First-principles data

[MS0] Co6BGe2 (P-62m, No. 189), gallium-on-germanium substitution (Ga_{Ge}), 1 out of 6: D(E) averaged from about 0.4 eV below to about 0.4 eV above EF = 0.447 states/eV per atom, spin polarization P close to the Fermi level = -58.66 %, net spin magnetic moment per cell = 24.44 Bohr magnetons, max. atomic spin moment ms = 1.526 Bohr magnetons
[DFT-HSE06] Pt3Al (P4/mbm, No. 127), bismuth-on-platinum substitution (Bi_{Pt}) (site 3 of 3), 1 out of 24: D(E) averaged from about 0.4 eV below to about 0.4 eV above EF = 0.325 states/eV per atom